Calculated properties

polar Pca2₁ phase of ZrO$_{2}$ with 6.25 cat.% Sc and 6.25 cat.% Ta, zero stress, single Zr$_{28}$Sc$_{2}$Ta$_{2}$O$_{64}$ SQS, single domain, axis 1 ∥ long axis, axis 3 ∥ P (fluorite reference) | DFT (PBEsol) (remark: not checked against measurements) | elastic constant C44: 81 GPa | elastic constant C55: 83 GPa | elastic constant C66: 119 GPa
monoclinic ZrO$_{2}$ in No. 14, substitutional tungsten impurity at the zirconium site (W$_{\mathrm{Zr}}$), spin state with total moment 1 μB for defect charge +1 and 2 μB for defect charge 0 | DD-r²SCAN (remark: the host also self-traps holes; such values missed their lab check) | vertical emission energy if radiative (hole capture at charge 0): 2.80 eV | vertical photoionization energy (hole release from charge +1): 4.80 eV
4H-SiC in No. 186, substitutional boron impurity at the silicon site adjacent to a substitutional phosphorus impurity at the silicon site (B$_{\mathrm{Si}}$–P$_{\mathrm{Si}}$), lowest-energy configuration for each charge state | HSE06 hybrid DFT (remark: not checked against measurements) | relaxation volume (charge 0): -9.1 Å³ | slope of the formation energy with tensile biaxial strain in the (001) plane (charge 0): 243 meV/% | slope of the formation energy with tensile strain under uniaxial stress along [100] (charge 0, minimum over orientations): 94 meV/% | slope of the formation energy with tensile strain under uniaxial stress along [100] (charge 0, maximum over orientations): 97 meV/%
ZnInGaO4 in R3m, Na on Zn's site, ordered model, charge -1 | r2SCAN meta-GGA | displacement of Na from the lattice site: 0.05 Å
P substituting for Ru at the metastable form of the coincidence interface of RuAl(110) with O-terminated α-quartz SiO2(0001), substituting on the most compressed Ru site, one solute atom per 1.26 nm², matched at 10:6 surface cells, rotated by 0°, SiO$_{2}$ strained by 1.1% and -1% | r2SCAN meta-GGA (remark: not checked against measurements; an idealized interface, with no sites tried inside the SiO2; the partner has distorted; the clean interface may be only metastable; the host has moments that may be an artifact; the interface was relaxed in a higher electronic state; the solute relaxes over 1 Å off that site) | segregation energy from a substitutional site in bulk RuAl (negative if bound): -1.35 eV
Os$_{2}$Al$_{3}$ in No. 139, vacancies created by randomly removing Os atoms, defect-to-lattice-site ratio 6.0:100, corresponding to 15% of the osmium positions | DFT (PBEsol) | typical distance from Os to the nearest Os: 3.01 Å | typical distance from Os to the nearest Al: 2.51 Å | typical distance from Al to the nearest Al: 2.68 Å
hcp Ru (10$\bar{1}$2)[1$\bar{2}$10] symmetric tilt grain boundary containing Pd, Γ = 1/0.69 atoms/nm² | RPBE (remark: only its sign in r2SCAN was checked against measurements) | Rice-Wang change in the work of separation per solute atom (negative if embrittling) (solute left where the cleavage finds it): -0.20 eV
aqueous-phase [PtCl(OH)$_{3}$(H$_{2}$O)$_{2}$], S = 0 state in an octahedral environment | ωB97M-V/SMD//B3LYP-D4 with 12 explicit outer waters | total intrinsic atomic orbital charge on the outer waters: 0.03 e